Calculated properties

r2SCAN predicts that the 12 O atoms (those within 4 Å of the defect) at an O vacancy holding one H (charge +1; as H on metal; the missing O was bonded to 1 In, 2 Ga and 1 Zn; nearest metals Ga at 1.8 Å, In at 2.0 Å, Ga at 2.5 Å, Zn at 2.6 Å and Ga at 3.7 Å) in amorphous mixed oxide of indium, gallium and zinc in the atomic proportions 1:2:1 (remark: not checked against measurements; a learned potential made the glass; without the cell's charged background, about 0.2 eV higher per unit of positive charge) has a mean initial-state chemical shift in O 1s binding energy with respect to the same sites in the defect-free host of 0.16 eV.
r2SCAN gives a Ge dangling bond (backed by two Ge and one O) with P in place of the Ge near the interface of HfO2 on Ge(001) (0.3 Å into the Ge from interface 2, the lower (001) face of Ge against HfO2) (remark: one site in one model; one charge is only metastable; includes a wider rearrangement of the stack; the same calculation in HSE06 missed its lab check) a thermodynamic transition level ε(0/-2) relative to the Ge valence band maximum of 0.49 eV.
r²SCAN + Boltzmann transport with a constant mean free path gives SrIn4 (space group I4/mmm) (r2SCAN structure) (remark: this method missed its lab check; the bands' parts of the mean Hall coefficient nearly cancel, so unequal scattering could change even its sign; so anisotropic that a polycrystal's value can lie far from the mean) a weak-field ordinary Hall coefficient at 295 K with the magnetic field along the a axis of 6.20 ×10⁻¹⁰ m³/C, a normal Hall coefficient at 295 K in a weak magnetic field parallel to c (negative for n-type conduction) of 14.0 ×10⁻¹⁰ m³/C and a 295 K ordinary Hall coeff. (low field, avg. over directions, − for electrons, + for holes) of 8.79 ×10⁻¹⁰ m³/C.
transition-state theory on HSE06-D3(BJ)//r²SCAN+rVV10 predicts that the reaction O-[C4H12NSi]* + Hf(NO3)4 → O-Hf(NO3)3* + [C4H12NSi]NO3 at a full inhibitor layer of bis(dimethylamino)dimethylsilane (bound by SiMe2(NMe2)2 + H* → SiC4H12N* + C2H7N; 2.1 per nm²), less one molecule per cell, on amorphous SiO2 with 4.1 OH per 100 Å² of surface (1.45 nm² cell, gas at 10 Pa) (remark: not checked against measurements; one patch of a glass that a learned potential made; the reference layer relaxed to a lower form; the slab has a lower form; with estimated vibrations) has a log₁₀ of the net reaction rate per surface site (s⁻¹) at 150 °C, side reactions ignored of -20.1, a log₁₀ of the net reaction rate per surface site (s⁻¹) at 250 °C, side reactions ignored of -16.8 and a log₁₀ of the net reaction rate per surface site (s⁻¹) at 350 °C, side reactions ignored of -14.5.
HSE06 gives arsenic in an interstitial position (As_{i}) in sphalerite ZnSe (remark: a lower state may be missing; a charge may not be stable; the host's gap may be too narrow; this method missed its lab check) a trap level Et − Ev (+/0) of 1.53 eV, a trap depth Ec − Et (+/0) of 0.89 eV, a trap level Et − Ev (0/-) of 1.65 eV and a trap depth Ec − Et (0/-) of 0.77 eV.
ωB97M(2)//PBE0-D3(BJ) predicts that the gas-phase reaction Al(iPr)Cl2 → AlHCl2 + propene (remark: not checked against measurements) has a reaction enthalpy ΔHr at T = 298 K of 110.2 kJ/mol.
r²SCAN+rVV10 gives an inhibitor layer of (dimethylamino)trimethylsilane (bound by SiMe3(NMe2) → SiC3H9* + C2H6N*, opening a bond of the surface) on amorphous Si3N4 bearing 4.3 fluorine atoms and 4.3 NH groups per square nanometer (1.16 nm² cell) (remark: this method missed its lab check on layers' densities and losses; another form might fill its gaps; one patch of a glass that a learned potential made; the slab has a lower form; this layer may not form) a reaction energy per newly adsorbed molecule as the surface density rises from 0 to 0.9 molecules/nm² of -0.82 eV and a reaction energy per newly adsorbed molecule as the surface density rises from 0.9 to 1.7 molecules/nm² of 1.27 eV.
transition-state theory on HSE06-D3(BJ)//r²SCAN+rVV10 predicts that the reaction GeH4(g) → GeH3* + H* (dissociative adsorption) at the two atoms of one dimer (bare Ge and bare Ge) on Si(001)-(2×1):H surface, apart from the reacting sites (2.36 nm² cell) (remark: r2SCAN+rVV10 missed its lab check on barriers) has a log10 r (r in s⁻¹ per free site), from the gas phase at 1 Torr and 400 °C of 1.5, a log10 r (r in s⁻¹ per free site), from the gas phase at 1 Torr and 600 °C of 1.9, a log10 r (r in s⁻¹ per free site), from the gas phase at 1 Torr and 800 °C of 2.2, a log10 r (r in s⁻¹ per free site), from the gas phase at 1 Torr and 1000 °C of 2.5, a log10 of the surface reaction rate constant in s⁻¹, starting from the adsorbed state, at 400 °C of 8.0 and a log10 of the surface reaction rate constant in s⁻¹, starting from the adsorbed state, at 600 °C of 9.0.
r2SCAN predicts that an O atom (bonded to 3 In; 3.27 Å from the defect) at an O vacancy holding one H (charge +1; as H on metal; the missing O was bonded to 2 In and 2 Zn; nearest metals Zn at 2.0 Å, In at 2.1 Å, In at 2.4 Å, Zn at 2.6 Å and Zn at 3.1 Å) in amorphous mixed oxide of indium, gallium and zinc in the atomic proportions 3:1:1 (remark: not checked against measurements; a learned potential made the glass; without the cell's charged background, about 0.2 eV higher per unit of positive charge; with the core hole its sign may differ) has an O 1s binding energy shift without final-state effects, relative to the O average in the defect-free film of -0.42 eV and a defect-induced initial-state shift in the O 1s binding energy of the same atom of 0.00 eV.
ωB97M-V//ωB97X-D3(BJ) predicts that the gas-phase dissociative electron attachment e⁻ + InMe(NH2)2 → In(NH2)2 + CH3⁻ (remark: not checked against measurements) has a thermochemical threshold Eth(0 K) of 2.73 eV.
r2SCAN gives an In atom (bonded to 5 O; to 6 O without the defect; 2.23 Å from the defect) at an O vacancy (charge +2; the missing O was bonded to 2 In and 1 Zn; nearest metals In at 2.2 Å, Ga at 2.4 Å, Zn at 2.7 Å, Ga at 3.0 Å and In at 3.0 Å) in amorphous InGaZnO4 (remark: such values missed their lab check, which had only other elements; a learned potential made the glass) a ¹¹⁵In quadrupolar coupling constant C_Q of -206 MHz and an EFG asymmetry parameter η of 0.24.
r²SCAN ΔSCF on r²SCAN+rVV10 geometries predicts that an N atom (bonded to H and 2 C, and to Hf of the surface) of intact adsorbed HNMe2 on a-HfO2 functionalized with OH at 6.7 groups/nm² (coverage 0.84 per nm²) (remark: not checked against measurements; one small patch, and a learned potential made the glass) has a core-level N 1s binding-energy shift (relative to N bonded to H and 2 C in gaseous HNMe2) of -0.10 eV, an initial-state part of the N 1s shift (relative to N bonded to H and 2 C in gaseous HNMe2) of 1.50 eV and a final-state (screening) part of the N 1s shift (relative to N bonded to H and 2 C in gaseous HNMe2) of -1.60 eV.
ωB97M-V//ωB97X-D3(BJ) predicts that the dissociation of RuF⁻ into Ru⁻ and F in the gas phase (remark: not checked against measurements; unsure, as CCSD(T) disagrees; includes a large, rough spin-orbit shift; an atom's spin-orbit lowering may be too small) has a dissociation energy D_0 of 4.73 eV.
r2SCAN predicts that polar o-Hf0.5Zr0.5O2 with 6.25% of the cations replaced by Ce ((001) film at -1% biaxial strain, one quasi-random Hf15Zr15Ce2O64 cell, uniform polarization reversal through the tetragonal structure) (remark: not checked against measurements) has a polarisation switching barrier of 52.1 meV per formula unit, a relative energy of the reversed state (initial state = 0, dopants not redistributed) of 2.8 meV per formula unit and a spontaneous polarization Ps (half the switched charge along c) of 52.6 μC/cm2.
RPBE//r²SCAN+rVV10 gives the reaction PH2* → PH* + H* (decomposition of an adsorbed fragment; the group's H moves to a surface Si atom that is two bonds from its site, and its P atom bonds to a surface Si atom that is two bonds from its site) at the two atoms of one dimer (Si-PH2 and Si-H) on otherwise bare Si(001)-(2×1) strained −1.5% in plane (2.29 nm² cell) (remark: not checked against measurements; a bare dimer is flat rather than buckled in some state) an energy of the products relative to the reactants of -0.07 eV and a reaction energy for forming the product at the most favourable site found of -0.53 eV.
r²SCAN+rVV10 predicts that lone Ta atom on a substrate-free pristine 1H-MoSe2 single layer (remark: this method missed its lab check; a lower state that displaces an atom of the sheet isn't counted) has an adsorption energy at the most stable site, relative to the isolated atom (positive = bound) of 4.24 eV and an energy at the most stable site relative to bulk Ta of 4.07 eV.